Formula, Space group, Case, Method, Remark, Result
rhombohedral ordered W0.625Mo0.375, R32, "(10-10) surface plane, film thickness 6.1 Å", HSE06, doubtful: it includes the strain energy of another functional's geometry, surface energy σ 3.79 J/m²
orthorhombic Co3Mo2Si4, Imm2, -, LDA, doubtful: it includes the strain energy of another functional's geometry, enthalpy of formation -0.45 eV/atom
triclinic Pt7SbS8, P1, intermediate pair, r2SCAN+rVV10, -, binding energy Eb of the defect pair (negative for attraction) 0.551 eV
SiN2, Pa-3, "Cl substituting for N, 1 in 16", LDA, -, calculated maximum gap around the Fermi energy 2.735 eV; calculated energy separation between the highest filled and lowest empty states 2.735 eV
orthorhombic ZrHfBa3O7, Cmcm, -, SCAN, doubtful: it includes the strain energy of another functional's geometry, enthalpy of formation -3.60 eV/atom
orthorhombic AgYSrSSe2, Cmcm, -, r²SCAN, -, a 4.160 Å; unit-cell edge length b 13.65 Å; cell parameter along the c axis 10.41 Å; theoretical density 5.330 g/cm^3; avg. NN distance rNN 2.691 Å; average distance from Y to its 6 nearest neighbors 2.882 Å
monoclinic Hg2PdTl2Cl8, C2/m, -, HSE06, -, calculated maximum gap around the Fermi energy 3.186 eV; calculated energy separation between the highest filled and lowest empty states 3.186 eV
monoclinic TcSrO3, C2/m, "(1 0 0) surface plane, film thickness 6.1 Å", LDA, doubtful: it includes the strain energy of another functional's geometry, surface energy σ 0.64 J/m²
HfNbNiSi2, C2/m, "(010) surface, 7.6 Å film", r²SCAN, -, density of electronic states g(E) within roughly 0.2 eV on either side of the Fermi level 0.624 states/eV per atom
rhombohedral W3Ti, R-3m, "(0001) surface plane, film thickness 4.6 Å", HSE06, -, calculated energy gap 0.00 eV
tetragonal Ir6CrTi, P4/mmm, "neutral missing chromium atom (VCr), 32 atoms/cell", r²SCAN, -, density of electronic states g(E) within roughly 0.4 eV on either side of the Fermi level 0.838 states/eV per atom; spin polarisation in the vicinity of the Fermi level 14.47 %; net spin magnetic moment per cell 2.705 μB; max. atomic spin moment ms 2.034 μB
rhombohedral Zn3Sr3SiGe2, R32, -, PET-OMat-S (machine-learned potential), -, mean atomic volume 25.0 Å³/atom